Computed values

Compound, Space group, Case, Functional, Remark, As–P nearest-neighbour bond length for charge +4 [Å]
ordered Ga₀.₂₅Al₀.₇₅P, No. 215, "As in an interstitial position, ordered phase of the alloy", hybrid DFT (HSE06), the guest may have taken a host atom's site, 2.36